{"formula": "loss of one H atom from adsorbed CH3C(O)2CHC(CH3)O to the Mo(111) surface, leaving CH3C(O)2CHC(CH2)O* and H*", "xc": "r2SCAN+rVV10//rev-vdW-DF2", "remark": "not checked against measurements", "reaction energy with each species adsorbed separately [eV]": -0.41}